Computed values

r²SCAN predicts that an In atom (neighbours O at 2.08, 2.15, 2.18, 2.27 and 2.34 Å; H at 1.88 Å; nearest metal Ga at 2.97 Å; 1.88 Å from the defect) at interstitial H (charge -1; as H on metal; nearest metals In at 1.9 Å, In at 2.1 Å, In at 2.8 Å, In at 2.8 Å and Zn at 2.9 Å) in low-density amorphous InGaZnO4 (4.75 g/cm³) (remark: such values missed their lab check, which had only other elements; a learned potential made the glass; the structure isn't a minimum in HSE06; usually not the lowest form at this charge) has a quadrupole coupling C_Q of ¹¹⁵In of -113 MHz and a field-gradient asymmetry η of 0.68.